Crystal	Space group	System	Method	Remark	Only stable charge state q [e]
ordered Ge0.25Si0.75	P-4m2, #115	Sn on the Si site, chemically ordered alloy, 2g lattice site, coordination shell of 2 Si and 2 Ge with mean radius 2.38 Å	HSE06 hybrid DFT	this method missed its lab check	0.00